{"compound": "Ag6Cu5Al", "space_group": "No. 38", "system": "neutral copper-site vacancy (next to 4 Ag, 2 Al and 6 Cu), supercell of 36 atoms", "method": "r2SCAN", "density of states within about 0.4 eV of the Fermi energy [states/eV per atom]": 0.302}
{"compound": "MoRu5", "space_group": "No. 187", "method": "HSE06", "density of states within about 0.4 eV of the Fermi energy [states/eV per atom]": 0.725}
{"compound": "NbMoSe3Te", "space_group": "No. 44", "method": "r2SCAN+D3(BJ)", "density of states within about 0.4 eV of the Fermi energy [states/eV per atom]": 0.472}
{"compound": "La8PtAs3Te4", "space_group": "No. 166", "system": "neutral arsenic-site vacancy, supercell of 32 atoms", "method": "r2SCAN", "density of states within about 0.4 eV of the Fermi energy [states/eV per atom]": 0.657}
{"compound": "wurtz-kesterite Ag2FeSiS4", "system": "indium incorporated on the silicon sublattice, 1-in-4 replacement", "method": "PBEsol", "density of states within about 0.4 eV of the Fermi energy [states/eV per atom]": 0.342, "near-E_F spin polarization [%]": -72.73, "total spin moment m_s of the cell [Bohr magnetons]": 17, "largest on-site spin moment [Bohr magnetons]": 3.172}
{"compound": "Zr2Pd9Cu", "space_group": "P4/mmm", "system": "neutral Cu-on-Pd antisite (site 2 of 4), 24-atom cell", "method": "rMS-RPBEl", "density of states within about 0.4 eV of the Fermi energy [states/eV per atom]": 0.549}
{"compound": "BaPtAl6", "space_group": "No. 123", "system": "neutral platinum-site vacancy, supercell of 32 atoms", "method": "PBEsol", "density of states within about 0.4 eV of the Fermi energy [states/eV per atom]": 0.320}
{"compound": "Sr6PtBi2", "space_group": "No. 189", "system": "neutral strontium-site vacancy (11-fold site), supercell of 27 atoms", "method": "r2SCAN+SOC", "density of states within about 0.4 eV of the Fermi energy [states/eV per atom]": 0.578}
{"compound": "ScNiZn4", "space_group": "No. 51", "method": "r2SCAN", "density of states within about 0.4 eV of the Fermi energy [states/eV per atom]": 0.459}
{"compound": "Ta2PdS6", "space_group": "C2/m", "system": "Br substituting for S (site 2 of 3), 1 in 18", "method": "HSE06+D3(BJ)", "density of states within about 0.4 eV of the Fermi energy [states/eV per atom]": 0.114}
{"compound": "In2Se", "space_group": "C2/m", "system": "Cd substituting for In (next to 4 In and 2 Se), 1 in 16", "method": "r2SCAN", "density of states within about 0.4 eV of the Fermi energy [states/eV per atom]": 0.201}
{"compound": "ordered Ba0.5Ca0.5Au", "space_group": "No. 123", "system": "zirconium incorporated on the calcium sublattice, 1-in-8 replacement", "method": "MS-PBEl", "density of states within about 0.4 eV of the Fermi energy [states/eV per atom]": 0.678}
{"compound": "NbPtPd4", "space_group": "No. 65", "method": "r2SCAN+rVV10+SOC", "density of states within about 0.4 eV of the Fermi energy [states/eV per atom]": 0.643}
{"compound": "Ti2WCuAl8", "space_group": "No. 38", "system": "silicon incorporated on the aluminum sublattice (next to 6 Al, 2 Cu, 2 Ti and 2 W), 1-in-24 replacement", "method": "BEEF-vdW", "density of states within about 0.4 eV of the Fermi energy [states/eV per atom]": 0.466}
{"compound": "Ta3Cr8Ga", "space_group": "No. 156", "system": "neutral tantalum-site vacancy (next to 12 Cr, 3 Ga and 1 Ta), supercell of 36 atoms", "method": "BLYP", "density of states within about 0.4 eV of the Fermi energy [states/eV per atom]": 0.981}
{"compound": "CrMo2C2", "space_group": "No. 12", "method": "r2SCAN", "density of states within about 0.4 eV of the Fermi energy [states/eV per atom]": 0.522, "near-E_F spin polarization [%]": -0.08, "shear modulus (VRH average) [GPa]": 122.2, "VRH Young's modulus [GPa]": 316.5, "largest on-site spin moment [Bohr magnetons]": 2.122, "Poisson's ratio from the Hill-averaged bulk and shear moduli": 0.295}
{"compound": "CuIn4", "space_group": "No. 12", "method": "PBEsol", "density of states within about 0.4 eV of the Fermi energy [states/eV per atom]": 0.397}
{"compound": "Zr6PdSn2", "space_group": "No. 157", "system": "neutral tin-site vacancy, supercell of 27 atoms", "method": "r2SCAN", "density of states within about 0.4 eV of the Fermi energy [states/eV per atom]": 0.977}
{"compound": "YLu5Ru4Ni2", "space_group": "No. 139", "method": "r2SCAN", "density of states within about 0.4 eV of the Fermi energy [states/eV per atom]": 0.494, "shear modulus (VRH average) [GPa]": 56.04, "VRH Young's modulus [GPa]": 145.5, "formation energy referenced to the P4/mmm phases of Y3Ru2Ni and Lu3Ru2Ni [meV per atom]": 4.460, "Poisson's ratio from the Hill-averaged bulk and shear moduli": 0.298, "polycrystalline P-wave velocity [km s⁻¹]": 4.155}
{"compound": "CaRuIrSi2", "space_group": "I-4m2", "system": "neutral Si-on-Ru antisite, 25-atom cell", "method": "HSE06", "density of states within about 0.4 eV of the Fermi energy [states/eV per atom]": 0.304}
{"compound": "ZrTiCu", "space_group": "No. 129", "system": "silver incorporated on the titanium sublattice, 1-in-8 replacement", "method": "r2SCAN", "density of states within about 0.4 eV of the Fermi energy [states/eV per atom]": 0.883}
{"compound": "La3Ga3Al", "space_group": "P-1", "system": "neutral Al-on-Ga antisite (next to 1 Al and 1 Ga), 28-atom cell", "method": "PBEsol", "density of states within about 0.4 eV of the Fermi energy [states/eV per atom]": 0.645}
{"compound": "Pt3Pd3Ge2Si", "space_group": "No. 143", "method": "HSE06", "density of states within about 0.4 eV of the Fermi energy [states/eV per atom]": 0.150}
{"compound": "YRuRh2C", "space_group": "No. 65", "method": "HSE06", "density of states within about 0.4 eV of the Fermi energy [states/eV per atom]": 0.433}